With r2SCAN, we obtain for Mg5RhIn2 (space group I4/mmm) a Re(ε) at 633 nm of -17 and an imaginary permittivity ε″ at 633 nm of 16.

Calculations on Nb2NiAs (space group P21/m) with r2SCAN (remark: metallic, and in good metals electrons carry most of the heat) yield a K/G of 2.18, a speed of sound (longitudinal) of 6.20 km/s, a shear-wave speed c_s of 3.31 km/s, a mean sound velocity v_m of 3.69 km/s, a θ_Debye of 442 K and a minimum lattice thermal conductivity of 1.2 W/m·K.

Calculations on C20H14Br4N6O6 (space group P-1) with r2SCAN+rVV10 yield an effective mass of electrons in the [1−11] direction of 19 m_0 and an electron effective mass along an axis tilted 15 degrees from [111] of 40 m_0.

Calculations on Sr7Ir4O15 (space group P21) with r2SCAN shifted to the HSE06 gap yield a n_b(589 nm) of 1.98, a refractive index (589 nm, 45° from c) of 2.13 and a refractive index for 589 nm light polarised at an angle of 43° to the a-axis of 2.91.

Calculations on Y4Rh2Pd (space group R-3m) with r2SCAN yield a distance between the nearest yttrium and rhodium atoms of 2.94 Å and a distance between the nearest yttrium and palladium atoms of 2.98 Å.

With r2SCAN, we obtain for Mg6AlSn (space group Amm2) a number of electrons per f.u. not assigned to any atom of 2.21.

With r2SCAN, we obtain for Ca2MgRuO6 (space group C2/m) a Drude plasma frequency of 1.51 eV, a √⟨v_F²⟩ of 1.50 ×10⁵ m/s, a resistivity–mean free path product (ρλ) of 34.8 ×10⁻¹⁶ Ω m², a plasma frequency along the direction where it is lowest of 1.43 eV, a max. plasma freq. of 1.57 eV and an electrical resistivity times electron mean free path (ρ·λ) for transport along the best axis of 32.9 ×10⁻¹⁶ Ω m².

Calculations on C12H12O6P2 (space group P21/c) with r2SCAN+rVV10 yield a mean Bader charge on carbon atoms of -0.15 e, a mean Bader charge on hydrogen atoms of 0.28 e, a mean Bader charge on phosphorus atoms of 3.70 e and a mean Bader charge on oxygen atoms of -1.49 e.